We ran harmonic transition-state theory on rev-vdW-DF2 on splitting of CF₃CO* into CF₃* and CO* on the (111) face of rhodium with preadsorbed oxygen at 6.0 × 10¹⁴ cm⁻² (1.01 nm² cell) (remark: this method missed its lab check on clean surfaces' barriers; the layer rearranges into a higher form than its reference, and a lower one may exist) and found that its decadic logarithm of the forward rate coefficient in s⁻¹ at 200 °C is -2.9, its decadic logarithm of the forward rate coefficient in s⁻¹ at 300 °C is 0.2, its decadic logarithm of the forward rate coefficient in s⁻¹ at 400 °C is 2.3 and its log10 of the backward rate constant in site⁻¹ s⁻¹ at 300 °C and unit coverages is -9.1. When GaMe3 adsorbed on a free monolayer of MoS2, with one top S in 16 missing (coverage 0.72 per nm², intact) is calculated with r2SCAN+rVV10 (remark: not checked against measurements), the binding energy to the surface (negative if bound) is -0.59 eV.